DFT results

r2SCAN on r2SCAN+rVV10 geometries gives the reaction Si-F + H2S → Si-SH + HF of one molecule with one Si-F bond in fluorine-doped silicate glass (SiOF) with 7 at% F (Si<sub>36</sub>F<sub>8</sub>O<sub>68</sub> supercell) (at one 1.58 Å bond picked for a low transition state and for a low product, with the attacked Si bonded to 1 F and 3 O, and the leaving F to 1 Si) (remark: not checked against measurements; the glass is a bond-switching model) an energy of the unreacted molecule adjacent to the bond vs. the isolated molecule and guest-free glass of -0.16 eV.
rev-vdW-DF2 on r2SCAN+rVV10 geometries gives the reaction Si-O + H2 → Si-H + H-O of one molecule with one Si-O bond in glassy SiO_x at x = 1.75 (Si<sub>40</sub>O<sub>70</sub> structural model) (at one 1.61 Å bond picked as typical, with the attacked Si bonded to 4 O, and the leaving O to 2 Si at an angle of 123° to the bond) (remark: not checked against measurements; the glass is a bond-switching model) an energy of the unreacted molecule adjacent to the bond vs. the isolated molecule and guest-free glass of -0.10 eV.
r2SCAN on r2SCAN+rVV10 geometries predicts that the reaction Ti-O + NH3 → Ti-NH2 + H-O of one molecule with one Ti-O bond in amorphous SrTiO3 (at one 1.78 Å bond picked as typical, with the attacked Ti bonded to 4 O, and the leaving O to 1 Ti and 3 Sr at angles of 99°, 108° and 133° to the bond) (remark: not checked against measurements; a learned potential made the glass; other bonds change too; the search is unsure in glasses with a metal) has an energy of the unreacted molecule adjacent to the bond vs. the isolated molecule and guest-free glass of 0.54 eV.
r2SCAN on r2SCAN+rVV10 geometries predicts that the reaction Hf-O + H2 → Hf-H + H-O of one molecule with one Hf-O bond in amorphous La2Hf2O7 (at one 1.98 Å bond picked for a low transition state, with the attacked Hf bonded to 6 O, and the leaving O to 1 Hf and 2 La at angles of 106° and 128° to the bond) (remark: not checked against measurements; a learned potential made the glass; the search is unsure in glasses with a metal; the energy may include a settling of the glass) has an energy of the unreacted molecule adjacent to the bond vs. the isolated molecule and guest-free glass of 0.34 eV.
rev-vdW-DF2 on r2SCAN+rVV10 geometries predicts that the reaction Si-O + HCl → Si-Cl + H-O of one molecule with one Si-O bond in BSG oxide with a 4:15 B-to-Si atomic ratio (simulation cell Si<sub>30</sub>B<sub>8</sub>O<sub>72</sub>) (at one 1.62 Å bond picked for a low transition state, with the attacked Si bonded to 4 O, and the leaving O to 1 B and 1 Si at an angle of 136° to the bond) (remark: not checked against measurements; the glass is a bond-switching model) has an energy of the unreacted molecule adjacent to the bond vs. the isolated molecule and guest-free glass of -0.26 eV.
r2SCAN+rVV10 predicts that the reaction Si-O + HBr → Si-Br + H-O of one molecule with one Si-O bond in Si<sub>42</sub>C<sub>10</sub>O<sub>64</sub> model of amorphous silicon oxycarbide containing 9 at.% carbon and no hydrogen (at one 1.65 Å bond picked for a low transition state, with the attacked Si bonded to 3 O and 1 C, and the leaving O to 2 Si at an angle of 92° to the bond) (remark: not checked against measurements; the glass is a bond-switching model) has an energy of the unreacted molecule adjacent to the bond vs. the isolated molecule and guest-free glass of -0.54 eV.
r2SCAN+rVV10 gives the reaction Si-O + NH3 → Si-NH2 + H-O of one molecule with one Si-O bond in SiO<sub>2</sub> in a low-density amorphous state (at one 1.61 Å bond picked as typical, with the attacked Si bonded to 4 O, and the leaving O to 2 Si at an angle of 146° to the bond) (remark: not checked against measurements; the glass is a bond-switching model; the starting state may be no true minimum) an energy of the unreacted molecule adjacent to the bond vs. the isolated molecule and guest-free glass of -0.44 eV.
PBE0-D3(BJ) on r2SCAN+rVV10 geometries gives the reaction Si-O + H2S → Si-SH + H-O of one molecule with one Si-O bond in porous carbon-doped oxide (SiCOH) with a methyl-to-silicon ratio of 2:3 (Si<sub>27</sub>C<sub>18</sub>O<sub>45</sub>H<sub>54</sub> supercell) (at one 1.61 Å bond picked as typical, with the attacked Si bonded to 4 O, and the leaving O to 2 Si at an angle of 149° to the bond) (remark: not checked against measurements; the glass is a bond-switching model) an energy of the unreacted molecule adjacent to the bond vs. the isolated molecule and guest-free glass of -0.44 eV.
rev-vdW-DF2 on r2SCAN+rVV10 geometries predicts that the reaction Se-Se + H2S → Se-SH + H-Se of one molecule with one Se-Se bond in amorphous GeSe2 (at one 2.36 Å bond picked as typical, with the attacked Se bonded to 1 Ge and 1 Se, and the leaving Se to 1 Se and 1 Ge at an angle of 101° to the bond) (remark: not checked against measurements; a learned potential made the glass) has an energy of the unreacted molecule adjacent to the bond vs. the isolated molecule and guest-free glass of -0.34 eV.
rev-vdW-DF2 on r2SCAN+rVV10 geometries gives the reaction In-O + H2 → In-H + H-O of one molecule with one In-O bond in glassy In<sub>2</sub>O<sub>3</sub> (at one 2.05 Å bond picked for a low product, with the attacked In bonded to 5 O, and the leaving O to 3 In at angles of 100° and 141° to the bond) (remark: not checked against measurements; a learned potential made the glass; the search is unsure in glasses with a metal) an energy of the unreacted molecule adjacent to the bond vs. the isolated molecule and guest-free glass of 0.82 eV.
r2SCAN+rVV10 predicts that the reaction P-O + CH3OH → P-OCH3 + H-O of one molecule with one P-O bond in phosphosilicate glass (PSG) with P:Si = 1:8 (Si<sub>32</sub>P<sub>4</sub>O<sub>74</sub> model) (at one 1.56 Å bond picked as typical, with the attacked P bonded to 4 O, and the leaving O to 1 P and 1 Si at an angle of 144° to the bond) (remark: not checked against measurements; the glass is a bond-switching model) has an energy of the unreacted molecule adjacent to the bond vs. the isolated molecule and guest-free glass of -0.69 eV.
PBE0-D3(BJ) on r2SCAN+rVV10 geometries gives the reaction Si-C + CH3OH → Si-OCH3 + H-C of one molecule with one Si-C bond in OSG (SiCOH) with a Si-CH<sub>2</sub>-Si to Si-O-Si ratio of 1:3 (Si<sub>32</sub>C<sub>16</sub>O<sub>48</sub>H<sub>32</sub> cell) (at one 1.86 Å bond picked for a low transition state, with the attacked Si bonded to 3 O and 1 C, and the leaving C to 2 H and 2 Si at angles of 110°, 110° and 112° to the bond) (remark: not checked against measurements; the glass is a bond-switching model) an energy of the unreacted molecule adjacent to the bond vs. the isolated molecule and guest-free glass of -0.47 eV.